Calculated properties

Q: What does DFT (r2SCAN) give for the neutral point defect V$_\text{Mg}$ in Mg$_3$ZrIr$_4$ (space group No. 229) (32-atom cell, from the pure elements) (remark: doubtful)?
A: The E$_{form}$ is 3.8 eV.

Task: estimate the r2SCAN+rVV10 result for a neutral Ag vacancy (5-fold site) in Ca2Ag3Ga4Al (space group P-4m2) (30-atom cell, from the pure elements).
Answer: E$_{form}$ 0.9 eV

Q: What does PET-OMat-S (machine-learned potential) give for the neutral point defect V$_\text{Rh}$ (5-fold site) in ZrRh$_6$Ge$_4$ (space group No. 187) (33-atom cell, from the pure elements)?
A: The E$_{form}$ is 1.4 eV.

Q: What does DFT (PBEsol) give for the neutral point defect C$_\text{i}$ in Ti$_5$TaIn$_4$ (space group No. 123) (40-atom cell, from the pure elements)?
A: The E$_{form}$ is -2.2 eV.